Calculated properties

## Rb3SiH7 (space group P4/mbm), at the lattice parameters of K3SiH7
GGA-PBEsol results
calculated VBM–CBM gap: 2.51 eV

## CsRb2RhO4 (space group I-4m2), uniaxially strained by -2% along [001]
GGA-PBEsol results
calculated VBM–CBM gap: 0.00 eV

## ZrNbW4Cr2N4 (space group I4mm), uniaxially strained by +1.2% along [001]
GGA-PBEsol results
calculated VBM–CBM gap: 0.00 eV

## Si4H8N2S2 (space group C2/c)
HSE results
calculated VBM–CBM gap: 4.30 eV

## V2CrS4Se2 (space group P3m1)
r2SCAN-L results
calculated VBM–CBM gap: 0.00 eV

## Ti6Bi2P (space group P-62m)
HSE results
calculated VBM–CBM gap: 0.00 eV

## AuCd5Ga4 (space group R-3m)
SG4 results
calculated VBM–CBM gap: 0.00 eV

## Hg2ZnSe2Te (space group I-4m2)
GGA-PBEsol results
calculated VBM–CBM gap: 0.00 eV

## SbAl4PAs4 (space group Imm2), at 4 GPa
r²SCAN results
calculated VBM–CBM gap: 0.00 eV

## Re3P (space group I-4)
HSE results
calculated VBM–CBM gap: 0.00 eV

## Ta6MoCo5 (space group Immm)
mBEEF results
remark: not the ground state
calculated VBM–CBM gap: 0.00 eV

## NaHg2GaS4 (space group P1)
GW (G₀W₀@HSE06) results
calculated VBM–CBM gap: 1.87 eV

## Ba4AsCl5 (space group Immm)
SOGGA results
calculated VBM–CBM gap: 1.47 eV

## GeCl3F3Si (space group C2/m), pressurized to 1 GPa
LC-ωPBE results
calculated VBM–CBM gap: 11.94 eV

## CuCrTe2 (space group Cm)
LAK results
remark: not the ground state
calculated VBM–CBM gap: 0.00 eV

## NiAl2B2 (space group P4/mbm)
PBEsol+DMFT results
calculated VBM–CBM gap: 0.00 eV

## YSc2AlC (space group P4/mmm)
r2SCAN-L results
calculated VBM–CBM gap: 0.00 eV

## UPb2 (space group Cmmm)
HSE results
calculated VBM–CBM gap: 0.00 eV

## Al2GaS3 (space group C2/m)
HSE06+D3 results
calculated VBM–CBM gap: 2.59 eV

## MnNiTe (space group R3m)
OFR2 results
calculated VBM–CBM gap: 0.20 eV

## Co7Ni2 (space group P-31m)
HSE results
calculated VBM–CBM gap: 0.00 eV

## Li2ZnGeS4 (space group Ama2)
PBEsol+D3 results
calculated VBM–CBM gap: 2.38 eV
observed: Li2ZnGeS4 (α, orthorhombic): band gap 4.07 eV

## RbMnCl3 (space group P4/mbm), up-up-down magnetic order
GGA-PBEsol results
calculated VBM–CBM gap: 0.77 eV

## HfOS (space group P213), +3% uniaxial strain along [001]
GGA-PBEsol results
calculated VBM–CBM gap: 2.66 eV

## C6H6Al2F2O4 (space group P-1)
ωB97X results
calculated VBM–CBM gap: 9.50 eV

## NiNb2S4Se2 (space group C2/m), +2.4% shear strain between [001] and [010]
HISS results
calculated VBM–CBM gap: 0.00 eV

## ordered AgPdSb0.5As0.5 (space group P4mm), at the lattice parameters of Rh2Pd2SbAs
HSE results
calculated VBM–CBM gap: 0.00 eV

## ZrTa3 (space group Fm-3m)
GGA-PBEsol results
calculated VBM–CBM gap: 0.00 eV

## C2Cl4N3Bi (space group Cmcm)
HISS results
calculated VBM–CBM gap: 0.00 eV

## Co3Ir2Si5 (space group P4/mmm)
GGA-PBEsol results
calculated VBM–CBM gap: 0.00 eV

## KAlTe2 (space group Cccm)
SCAN+rVV10 results
calculated VBM–CBM gap: 1.90 eV

## CsLaSn2O6 (space group P4/mmm), uniaxially strained by -1% along [001]
PBE0@PBE results
calculated VBM–CBM gap: 3.42 eV